Simulation summary

orthorhombic ZrAu2K2Te4 (C222) by HSE06 hybrid DFT → Voigt–Reuss–Hill shear modulus 8.70 GPa, Young's modulus E in the Hill approximation 23.16 GPa, Voigt-Reuss-Hill Poisson ratio ν_VRH 0.331, aggregate compressional wave velocity V_P 2.405 km s⁻¹, polycrystalline transverse sound velocity 1.209 km s⁻¹, Debye temperature from elastic constants 125.5 K
MgCdSeTe (I212121) by MACE-MPA-0+D3(BJ) (machine-learned potential) → Voigt–Reuss–Hill shear modulus 13.08 GPa, Young's modulus E in the Hill approximation 35.60 GPa, Voigt-Reuss-Hill Poisson ratio ν_VRH 0.361
tetragonal Zn6AuAg3Rh2 (I4mm) by PET-OMAD-S (machine-learned potential) → Voigt–Reuss–Hill shear modulus 41.24 GPa, Young's modulus E in the Hill approximation 111.7 GPa, highest phonon frequency at q = 0 for the cell used in the calculation 239.1 1/cm, energy of mixing ΔE_mix (reference states: RhAu2Zn3 and RhAg2Zn3, both in space group P4/mmm) -6.222 meV per atom, Voigt-Reuss-Hill Poisson ratio ν_VRH 0.353, aggregate compressional wave velocity V_P 4.126 km s⁻¹
Sc3Zr3MnSb2 (P-62m) by PET-OMat-S (machine-learned potential) → Voigt–Reuss–Hill shear modulus 37.34 GPa, Young's modulus E in the Hill approximation 97.52 GPa, second-order elastic constant C11 137.8 GPa, second-order elastic constant C12 63.86 GPa, second-order elastic constant C13 67.77 GPa, second-order elastic constant C33 93.53 GPa
triclinic LuLiSeS (P1) by HSE06 hybrid DFT → Voigt–Reuss–Hill shear modulus 29.95 GPa, Young's modulus E in the Hill approximation 74.51 GPa, energy of mixing ΔE_mix (reference states: LiLuS2 and LiLuSe2, both in space group R-3m) 6.240 meV per atom, Voigt-Reuss-Hill Poisson ratio ν_VRH 0.244, aggregate compressional wave velocity V_P 3.892 km s⁻¹, polycrystalline transverse sound velocity 2.266 km s⁻¹
tetragonal Al2Ga2InP5 (I-4m2) by GFN1-xTB (tight binding) → Voigt–Reuss–Hill shear modulus 35.63 GPa, Young's modulus E in the Hill approximation 91.66 GPa, second-order elastic constant C11 124.7 GPa, second-order elastic constant C12 33.75 GPa, second-order elastic constant C13 55.91 GPa, second-order elastic constant C33 102.3 GPa
trigonal FeMgCs2H6 (P-3m1) by DFT (PBEsol) → Voigt–Reuss–Hill shear modulus 12.40 GPa, Young's modulus E in the Hill approximation 31.17 GPa, second-order elastic constant C11 34.53 GPa, second-order elastic constant C12 14.92 GPa, second-order elastic constant C13 -0.68 GPa, second-order elastic constant C33 108.2 GPa
tetragonal InBN2 (I-42d) by SevenNet-0+D3(BJ) (machine-learned potential) → Voigt–Reuss–Hill shear modulus 101.6 GPa, Young's modulus E in the Hill approximation 262.9 GPa, second-order elastic constant C11 377.2 GPa, second-order elastic constant C12 172.1 GPa, second-order elastic constant C13 170.0 GPa, second-order elastic constant C33 216.9 GPa
PbCd2HgSe4 (I-42m) by MACE-MPA-0 (machine-learned potential) → Voigt–Reuss–Hill shear modulus 5.79 GPa, Young's modulus E in the Hill approximation 16.44 GPa, second-order elastic constant C11 41.31 GPa, second-order elastic constant C12 31.07 GPa, second-order elastic constant C13 30.78 GPa, second-order elastic constant C33 39.91 GPa
RuCuAl4 (P4/mmm) by PET-OMAD-S (machine-learned potential) → Voigt–Reuss–Hill shear modulus 38.75 GPa, Young's modulus E in the Hill approximation 103.4 GPa, second-order elastic constant C11 151.8 GPa, second-order elastic constant C12 78.11 GPa, second-order elastic constant C13 81.76 GPa, second-order elastic constant C33 149.7 GPa
cubic W3Fe (Fm-3m) by EAM (force field) → Voigt–Reuss–Hill shear modulus 125.6 GPa, Young's modulus E in the Hill approximation 323.4 GPa, second-order elastic constant C11 394.7 GPa, second-order elastic constant C12 182.6 GPa, second-order elastic constant C44 140.7 GPa, Voigt-Reuss-Hill Poisson ratio ν_VRH 0.287
AgTeI (C2/m) by PET-OMat-S (machine-learned potential) → Voigt–Reuss–Hill shear modulus 8.01 GPa, Young's modulus E in the Hill approximation 19.01 GPa, Voigt-Reuss-Hill Poisson ratio ν_VRH 0.186, aggregate compressional wave velocity V_P 1.891 km s⁻¹, polycrystalline transverse sound velocity 1.174 km s⁻¹, Debye temperature from elastic constants 118.4 K
HfZrMoIr (F-43m) by MACE-MPA-0 (machine-learned potential) → Voigt–Reuss–Hill shear modulus 105.3 GPa, Young's modulus E in the Hill approximation 272.1 GPa, second-order elastic constant C11 404.6 GPa, second-order elastic constant C12 125.0 GPa, second-order elastic constant C44 86.94 GPa, Voigt-Reuss-Hill Poisson ratio ν_VRH 0.292
TaMoW2B2 (Cmmm) by PET-OMat-S (machine-learned potential) → Voigt–Reuss–Hill shear modulus 154.6 GPa, Young's modulus E in the Hill approximation 392.1 GPa, highest phonon frequency at q = 0 for the cell used in the calculation 589.8 1/cm, energy of mixing ΔE_mix (reference states: TaWB and MoWB, both in space group P4/mbm) 6.401 meV per atom, Voigt-Reuss-Hill Poisson ratio ν_VRH 0.268, aggregate compressional wave velocity V_P 5.809 km s⁻¹
orthorhombic CuPtFe (Imm2) by EAM (force field) → Voigt–Reuss–Hill shear modulus 42.73 GPa, Young's modulus E in the Hill approximation 118.5 GPa, Voigt-Reuss-Hill Poisson ratio ν_VRH 0.387, aggregate compressional wave velocity V_P 4.013 km s⁻¹, polycrystalline transverse sound velocity 1.725 km s⁻¹, Debye temperature from elastic constants 252.6 K
monoclinic Sn3CuNi3 (Cm) by MACE-MPA-0 (machine-learned potential) → Voigt–Reuss–Hill shear modulus 33.54 GPa, Young's modulus E in the Hill approximation 90.04 GPa, Voigt-Reuss-Hill Poisson ratio ν_VRH 0.342, aggregate compressional wave velocity V_P 4.082 km s⁻¹, polycrystalline transverse sound velocity 2.000 km s⁻¹, Debye temperature from elastic constants 260.8 K
hexagonal Cu3La (P6_3/mmc) by PET-OMat-S (machine-learned potential) → Voigt–Reuss–Hill shear modulus 16.29 GPa, Young's modulus E in the Hill approximation 45.49 GPa, second-order elastic constant C11 84.85 GPa, second-order elastic constant C12 72.03 GPa, second-order elastic constant C13 57.85 GPa, second-order elastic constant C33 117.7 GPa
Tl2O2ClBr (Pmm2) by SevenNet-0+D3(BJ) (machine-learned potential) → Voigt–Reuss–Hill shear modulus 7.85 GPa, Young's modulus E in the Hill approximation 21.27 GPa, Voigt-Reuss-Hill Poisson ratio ν_VRH 0.356
Ba4Y4SbAs3 (Amm2) by MACE-MPA-0 (machine-learned potential) → Voigt–Reuss–Hill shear modulus 16.72 GPa, Young's modulus E in the Hill approximation 41.11 GPa, highest phonon frequency at q = 0 for the cell used in the calculation 145.3 1/cm, energy of mixing ΔE_mix (reference states: BaYAs and BaYSb, both in space group I4/mmm) 4.733 meV per atom, Voigt-Reuss-Hill Poisson ratio ν_VRH 0.230, aggregate compressional wave velocity V_P 3.022 km s⁻¹
tetragonal Ga3Nb4Ta (I4/mcm) by PET-OMAD-S (machine-learned potential) → Voigt–Reuss–Hill shear modulus 87.33 GPa, Young's modulus E in the Hill approximation 222.4 GPa, second-order elastic constant C11 311.4 GPa, second-order elastic constant C12 104.0 GPa, second-order elastic constant C13 87.38 GPa, second-order elastic constant C33 292.1 GPa
monoclinic GaAl3In2P4As2 (C2) by GFN1-xTB (tight binding) → Voigt–Reuss–Hill shear modulus 26.25 GPa, Young's modulus E in the Hill approximation 69.83 GPa, highest phonon frequency at q = 0 for the cell used in the calculation 401.0 1/cm, energy of mixing ΔE_mix (reference states: InAl2P2As and InGa2P2As, both in space group Imm2) -20.94 meV per atom, Voigt-Reuss-Hill Poisson ratio ν_VRH 0.330, empirical Vickers hardness estimate 3.964 GPa
orthorhombic Al6Rh3Co2Ru (Pmm2) by MACE-MPA-0 (machine-learned potential) → Voigt–Reuss–Hill shear modulus 115.7 GPa, Young's modulus E in the Hill approximation 290.2 GPa, highest phonon frequency at q = 0 for the cell used in the calculation 376.9 1/cm, Voigt-Reuss-Hill Poisson ratio ν_VRH 0.255, aggregate compressional wave velocity V_P 6.899 km s⁻¹, polycrystalline transverse sound velocity 3.959 km s⁻¹
cubic Rh3IrV12 (Fm-3) by MACE-MPA-0 (machine-learned potential) → Voigt–Reuss–Hill shear modulus 85.30 GPa, Young's modulus E in the Hill approximation 224.7 GPa, highest phonon frequency at q = 0 for the cell used in the calculation 208.1 1/cm, energy of mixing ΔE_mix (reference states: V3Ir and V3Rh, both in space group Pm-3n) -0.849 meV per atom, Voigt-Reuss-Hill Poisson ratio ν_VRH 0.317, aggregate compressional wave velocity V_P 6.086 km s⁻¹
monoclinic Ga2TlCs3O6 (C2/m) by DFT (PBEsol) → Voigt–Reuss–Hill shear modulus 34.57 GPa, Young's modulus E in the Hill approximation 92.82 GPa, highest phonon frequency at q = 0 for the cell used in the calculation 476.3 1/cm, energy of mixing ΔE_mix (reference states: CsTlO2 and CsGaO2, both in space group R-3m) 12.61 meV per atom, Voigt-Reuss-Hill Poisson ratio ν_VRH 0.343, aggregate compressional wave velocity V_P 4.406 km s⁻¹